Simulation summary

Compound	Space group	Method	Remark	top zone-centre optical mode [1/cm]
CaYPtGa	No. 38	PET-OMAD-S (machine-learned potential)	without LO-TO splitting	218
Na₃AsSe₄	No. 217	PBEsol	without LO-TO splitting	279